Simulation summary

DFT-r2SCAN run on AlCCr2 (R3m, rhombohedral) finished: per-atom electron population of the occupied Cr(3d) states = 5.1, band center ε_3d − EF of occupied Cr states = -2.60 eV, per-atom electron population of the occupied Al(3p) states = 2.2, band center ε_3p − EF of occupied Al states = -3.84 eV, per-atom electron population of the occupied C(2p) states = 3.2, band center ε_2p − EF of occupied C states = -5.00 eV
DFT-r2SCAN run on Ge3La2MgPd4 (P-4m2, tetragonal) finished: per-atom electron population of the occupied Ge(4s) states = 1.4, band center ε_4s − EF of occupied Ge states = -8.84 eV, per-atom electron population of the occupied Ge(4p) states = 3.0, band center ε_4p − EF of occupied Ge states = -2.93 eV
DFT-r2SCAN run on B12H12IRb3 (R-3m, rhombohedral) finished: per-atom electron population of the occupied Rb(4p) states = 6.0, barycentre of the filled part of the Rb 4p band referenced to the valence band edge Ev = -9.46 eV, per-atom electron population of the occupied B(2p) states = 2.4, per-atom electron population of the occupied H(1s) states = 1.0, barycentre of the filled part of the H 1s band referenced to the valence band edge Ev = -3.13 eV, per-atom electron population of the occupied I(5p) states = 5.7
r2SCAN+rVV10 run on La6SnAs2Se3 (C2/m) finished: per-atom electron population of the occupied La(5d) states = 2.0, per-atom electron population of the occupied La(4f) states = 0.2, band center ε_4f − EF of occupied La states = -2.13 eV, per-atom electron population of the occupied Sn(5s) states = 1.3, band center ε_5s − EF of occupied Sn states = -6.83 eV, per-atom electron population of the occupied Sn(5p) states = 2.9